Calculated properties

| Compound | Space group | Functional | Remark | Theoretical band-gap energy [eV] |
|---|---|---|---|---|
| Sn2GeSi | P-4m2 | DFT-HSE06 | doubtful: the step to a band edge, which was taken from another method's bands, may not hold here | 0.6 |